Calculated properties

At the RPBE level, Sn diffusing along the (10-11)[1-210] STGB of hcp Ru (remark: the same calculation in r2SCAN missed its lab check) shows an activation energy including any defect formation (along [1-210]) of 3.23 eV, an activation energy including any defect formation (along [10-1-2]) of 3.88 eV, an activation energy in the easiest direction minus the bulk's of -1.22 eV and an activation energy in the easiest direction minus the bulk's, plus the segregation energy of -1.45 eV.

According to r²SCAN, GB diffusion of B in bcc Mo (along the Σ5(310)[001] STGB) (remark: this method missed its lab check) has an activation energy including any defect formation (along [001]) of 2.20 eV, an activation energy including any defect formation (along [1-30]) of 2.20 eV, an activation energy in the easiest direction minus the bulk's of 0.92 eV and an activation energy in the easiest direction minus the bulk's, plus the segregation energy of -2.45 eV.

At the r²SCAN level, N diffusion along the coincidence interface of Ru(0001) with N-terminated WC-type TaN(0001) (matched at 16:13 surface cells, rotated by 13.9°, TaN strained by 2.2% and 2.2%) (remark: this method missed its lab check; an idealized interface; some host atoms leave their sites in the lowest form) shows an activation energy including any defect formation (along [2-1-10]) of 1.46 eV, an activation energy including any defect formation (along [01-10]) of 1.46 eV, an activation energy in the easiest direction minus the bulk's of 0.45 eV and an activation energy in the easiest direction minus the bulk's, plus the segregation energy of -0.33 eV.

According to PBEsol, Ti grain-boundary diffusion in fcc Ir along the Σ5 (310)[001] symmetric tilt boundary (remark: the same calculation in r2SCAN missed its lab check; may depend on the cell's width) has an activation energy including any defect formation (along [1-30]) of 2.53 eV, an activation energy in the easiest direction minus the bulk's of -2.28 eV and an activation energy in the easiest direction minus the bulk's, plus the segregation energy of -2.50 eV.

According to RPBE, Te grain-boundary diffusion in fcc Rh along the Σ5 (310)[001] symmetric tilt boundary (remark: the same calculation in r2SCAN missed its lab check; may depend on the cell's width) has an activation energy including any defect formation (along [001]) of 1.55 eV, an activation energy in the easiest direction minus the bulk's of -1.36 eV and an activation energy in the easiest direction minus the bulk's, plus the segregation energy of -2.32 eV.

At the RPBE level, interphase-boundary diffusion of C along coincidence-matched Cu(111)/Al-terminated α-Al2O3(0001) (matched at 13:4 surface cells, rotated by 13.9°, Al2O3 strained by -4.2% and -4.2%) (remark: the same calculation in r2SCAN missed its lab check; an idealized interface; the cell's two interfaces act on each other across the thin layer) shows an activation energy including any defect formation (along [-101]) of 0.75 eV and an activation energy including any defect formation (along [1-21]) of 0.75 eV.

At the RPBE level, Mo transport along the coincidence interface of Ir(111) with SiO2(0001) (α-quartz, O-terminated) (matched at 13:4 surface cells, rotated by 13.9°, SiO2 strained by -0.4% and -0.4%) (remark: the same calculation in r2SCAN missed its lab check; an idealized interface; metastable, as the host can rebuild around the defect) shows an activation energy including any defect formation (along [-101]) of 2.66 eV, an activation energy including any defect formation (along [1-21]) of 2.66 eV, an activation energy in the easiest direction minus the bulk's of -1.71 eV and an activation energy in the easiest direction minus the bulk's, plus the segregation energy of -2.86 eV.

At the PBEsol level, F diffusion in bulk Cu (remark: the same calculation in r2SCAN missed its lab check) shows an activation energy including any defect formation of 1.21 eV.

According to PBEsol, intergranular diffusion of Ni along the Σ9 (221)[1-10] symmetric tilt boundary in fcc Al (remark: the same calculation in r2SCAN missed its lab check) has an activation energy including any defect formation (along [1-10]) of 0.64 eV, an activation energy including any defect formation (along [11-4]) of 1.25 eV, an activation energy in the easiest direction minus the bulk's of -0.98 eV and an activation energy in the easiest direction minus the bulk's, plus the segregation energy of -1.79 eV.

At the RPBE level, Re lattice diffusion in bcc W (remark: the same calculation in r2SCAN missed its lab check) shows an activation energy including any defect formation of 4.67 eV.

According to PBEsol, interphase-boundary diffusion of H along coincidence-matched Ir(111)/Al-terminated α-Al2O3(0001) (matched at 3:1 surface cells, rotated by 30°, Al2O3 strained by -1.1% and -1.1%) (remark: the same calculation in r2SCAN missed its lab check; an idealized interface; the cell's two interfaces act on each other across the thin layer) has an activation energy including any defect formation (along [-101]) of 0.22 eV and an activation energy including any defect formation (along [1-21]) of 0.22 eV.